perovskite-phase BaTiO3 with Sr occupying 4 of the Ba sites and Hf occupying 4 of the Ti sites in 8 formula units, one quasi-random cell, stress-free by PBEsol (remark: not checked against measurements) => energy measured from the phase-separated perovskites 0.5 BaTiO3 + 0.5 SrHfO3 54.9 meV per formula unit